{"compound": "double perovskite Ba₂AgO₆I", "method": "PBEsol", "remark": "doubtful", "average nearest-neighbor distance [angstrom]": 2.166}
{"compound": "Al5InAsSb5", "space_group": "Cm", "system": "on the lattice of InGa5AsSb5", "method": "r2SCAN", "average nearest-neighbor distance [angstrom]": 2.610, "mean distance between the aluminum site and the 4 closest atoms [angstrom]": 2.632}
{"compound": "ZnSiBi₂", "space_group": "P3m1, No. 156", "system": "at the lattice parameters of ZnSiSb₂", "method": "PBE", "average nearest-neighbor distance [angstrom]": 2.623, "mean distance between the bismuth site and the 4 closest atoms [angstrom]": 2.657}
{"compound": "TaVO₅", "space_group": "I4mm, No. 107", "system": "at the lattice parameters of TaNbO₅", "method": "r2SCAN", "average nearest-neighbor distance [angstrom]": 1.868, "mean distance between the vanadium site and the 5 closest atoms [angstrom]": 1.859}
{"compound": "SiGe", "space_group": "Cm", "system": "-3% biaxial strain in the (010) plane, other dimensions held", "method": "PBEsol", "average nearest-neighbor distance [angstrom]": 2.342, "shortest Si–neighbor distance in the first coordination shell [angstrom]": 2.310, "longest Si–X distance (X = first-shell neighbor) [angstrom]": 2.372}
{"compound": "Ti₃Ni₄", "space_group": "R-3, No. 148", "system": "[11-20]–[1-100] shear strain: +3.38%", "method": "r2SCAN", "average nearest-neighbor distance [angstrom]": 2.430, "shortest Ti–neighbor distance in the first coordination shell [angstrom]": 2.420, "longest Ti–X distance (X = first-shell neighbor) [angstrom]": 2.922}
{"compound": "As₃Sb", "space_group": "Pm, No. 6", "system": "+1.6% [001] uniaxial strain, lateral dimensions fixed", "method": "PBEsol", "average nearest-neighbor distance [angstrom]": 2.586, "shortest Sb–neighbor distance in the first coordination shell [angstrom]": 2.721, "longest Sb–X distance (X = first-shell neighbor) [angstrom]": 3.097}
{"compound": "MoTaS₂Se₂", "space_group": "P3m1, No. 156", "system": "at the lattice parameters of MoReS₂Se₂", "method": "PBE+D3(BJ)", "average nearest-neighbor distance [angstrom]": 2.471, "mean distance between the tantalum site and the 6 closest atoms [angstrom]": 2.474}
{"compound": "YLuSi2O7", "space_group": "C2", "system": "+1.6% uniaxial strain along [001], other dimensions held", "method": "r2SCAN", "average nearest-neighbor distance [angstrom]": 1.743, "shortest Y–neighbor distance in the first coordination shell [angstrom]": 2.247, "longest Y–X distance (X = first-shell neighbor) [angstrom]": 2.357}
{"compound": "CuGaBr₄", "space_group": "C2/m, No. 12", "system": "+1% [010] uniaxial strain, lateral dimensions fixed", "method": "PBE+D3(BJ)", "average nearest-neighbor distance [angstrom]": 2.555, "shortest Cu–neighbor distance in the first coordination shell [angstrom]": 2.623, "longest Cu–X distance (X = first-shell neighbor) [angstrom]": 2.658}
{"compound": "CoCu", "space_group": "P63/mmc", "system": "+1.5% biaxial strain in the (0001) plane, other dimensions held", "method": "PBEsol", "average nearest-neighbor distance [angstrom]": 2.500, "shortest Cu–neighbor distance in the first coordination shell [angstrom]": 2.500, "longest Cu–X distance (X = first-shell neighbor) [angstrom]": 2.535}
{"compound": "AuGaOS", "space_group": "P3m1, No. 156", "system": "at the lattice parameters of AgGaOS", "method": "PBEsol", "average nearest-neighbor distance [angstrom]": 2.154, "mean distance between the gold site and the 4 closest atoms [angstrom]": 2.447}
{"compound": "MgRh₆P₄", "space_group": "P-6m2, No. 187", "system": "under biaxial strain of +2% in the (0001) plane, other dimensions fixed", "method": "r2SCAN", "average nearest-neighbor distance [angstrom]": 2.447, "shortest Mg–neighbor distance in the first coordination shell [angstrom]": 2.910, "longest Mg–X distance (X = first-shell neighbor) [angstrom]": 2.964}
{"compound": "AgCuAs₂S₂", "space_group": "Pmn2₁, No. 31", "system": "-1.5% [100] uniaxial strain, lateral dimensions fixed", "method": "PBEsol", "average nearest-neighbor distance [angstrom]": 2.293, "shortest Ag–neighbor distance in the first coordination shell [angstrom]": 2.456, "longest Ag–X distance (X = first-shell neighbor) [angstrom]": 2.510}
{"compound": "lead iron tantalate (Pb₂FeTaO₆)", "space_group": "P4/mmm, No. 123", "system": "under biaxial strain of +2% in the (100) plane, other dimensions fixed", "method": "PBE", "average nearest-neighbor distance [angstrom]": 2.147, "shortest O–neighbor distance in the first coordination shell [angstrom]": 1.994, "longest O–X distance (X = first-shell neighbor) [angstrom]": 2.192}
{"compound": "CaSrTi₂O₆", "space_group": "Pmm2, No. 25", "system": "under biaxial strain of -1.5% in the (001) plane, other dimensions fixed", "method": "PBE", "average nearest-neighbor distance [angstrom]": 2.000, "shortest O–neighbor distance in the first coordination shell [angstrom]": 1.810, "longest O–X distance (X = first-shell neighbor) [angstrom]": 1.942}